First-principles data

Within optB88-vdW//rev-vdW-DF2, CH3I on Ru(0001) (remark: the same calculation in rev-vdW-DF2 missed its lab check on binding energies) is found to have a harmonic free energy of adsorption at 10 Pa (200 °C) of -0.13 eV, a harmonic free energy of adsorption at 10 Pa (300 °C) of 0.09 eV and a harmonic free energy of adsorption at 10 Pa (400 °C) of 0.31 eV.
Within DFT (PBEsol), polar orthorhombic (Pca21) Hf0.5Zr0.5O2 with Ge on 6.25% of the cation sites ((111) film at -2% biaxial strain, one quasi-random Hf15Zr15Ge2O64 cell, uniform polarization reversal with oxygen crossing the cation planes, through Pbcm) (remark: not checked against measurements) is found to have a switching barrier of 132.5 meV per formula unit, an energy of the reversed state relative to the start, with the dopants left in place of -9.0 meV per formula unit and a spontaneous polarization (half the charge switched along c) of 73.7 μC/cm².
Within PBE0-D3(BJ)//ωB97X-D3(BJ), gaseous TaCl2 (name: tantalum dichloride) (remark: not checked against measurements; a ground state's spin is unsure) is found to have a vertical ionization energy of 8.14 eV, an adiabatic ionization energy of 7.76 eV, a vertical electron affinity of 1.34 eV, an adiabatic electron affinity of 1.34 eV and an anion vertical detachment energy of 1.40 eV.
Within optB88-vdW//rev-vdW-DF2, AlH2Cl adsorbed on Al/Ni-terminated NiAl(110) (remark: the same calculation in rev-vdW-DF2 missed its lab check on binding energies) is found to have a harmonic free energy of adsorption at 10 Pa (200 °C) of -0.60 eV, a harmonic free energy of adsorption at 10 Pa (300 °C) of -0.35 eV and a harmonic free energy of adsorption at 10 Pa (400 °C) of -0.10 eV.
Within HSE06-D3(BJ)//r2SCAN+rVV10, the reaction Mo(NMe2)4 → Mo(NMe2)3* + NMe2* (with one of the surface's OH pulled off it and onto the Mo in the product's settled form, so that the unit has no bond to the surface; Mo(NMe2)4 = tetrakis(dimethylamido)molybdenum) on amorphous Al2O3 surface bearing 7.2 OH groups per nm² (simulation cell cross-section 1.11 nm²) (remark: r2SCAN+rVV10 missed its lab check on barriers; a higher saddle may lie on the way; a lower, reacted state exists; a structure isn't fully relaxed; crowded by its periodic images; one patch of a glass that a learned potential made; other bonds change too; the slab has a lower form) is found to have an activation barrier (from the adsorbed state) of 1.34 eV.
An unsupported (10-10) film with a thickness of 0.51 nm, made of tungsten monocarbide (WC) (P-6m2, hexagonal) (C-terminated upper face, dissimilar lower face, 4 atomic layers, I ∥ [0001] at 300 K) was studied in PBEsol on rescaled r2SCAN geometries (remark: not checked against measurements; functionals differ widely on its moments), where its ballistic conductance per width (Fermi level shifted by -0.2 eV) equals 8.16 G₀/nm, its ballistic conductance per width (Fermi level shifted by -0.1 eV) equals 8.20 G₀/nm, its ballistic conductance per width (Fermi level shifted by +0.1 eV) equals 7.75 G₀/nm and its ballistic conductance per width (Fermi level shifted by +0.2 eV) equals 7.12 G₀/nm.
the gas-phase dissociative ionization e⁻ + 1-C6H12 → CH3CH2CHCH2CHCH2 + H⁺ + 2 e⁻ (parent molecule: 1-hexene) was studied in CCSD(T)//ωB97X-D3(BJ), where its thermochemical threshold energy at 0 K equals 17.82 eV.
The reaction O-H* + MoO2Cl2 → O-MoO2Cl* + HCl at a full inhibitor layer of bis(dimethylamino)dimethylsilane (bound by SiMe2(NMe2)2 + H* → SiC4H12N* + C2H7N; 2.0 per nm²), less one molecule per cell, on amorphous TiO2 surface bearing 4.1 OH groups per nm² (at a gas pressure of 10 Pa, in a 1.46 nm² simulation cell) was studied in transition-state theory on rev-vdW-DF2//r2SCAN+rVV10 (remark: not checked against measurements; one patch of a glass that a learned potential made; with estimated vibrations), where its Arrhenius activation energy of the reaction from the adsorbed state (400 °C) equals 0.78 eV, its log10 of the rate constant of the reaction from the adsorbed state in s⁻¹ (400 °C) equals 7.4, its log10 of the reverse rate constant in s⁻¹ (400 °C) equals 9.0, its Arrhenius activation energy of desorption of the gaseous product (400 °C) equals 0.26 eV, its log10 of the rate constant of desorption of the gaseous product in s⁻¹ (400 °C) equals 13.1 and its log10 of the reaction probability per collision (400 °C) equals -3.8.